{"formula": "O vacancy near the interface of m-ZrO2(001) on a-SiO2", "case": "1.8 Å into the monoclinic ZrO2 layer from interface 2, 3-fold coordinated by Zr", "xc": "TASK", "remark": "one site in one model; not converged with the cell's size; the same calculation in HSE06 missed its lab check", "(+2/+1) charge transition level above the VBM of monoclinic ZrO2 [eV]": 3.70}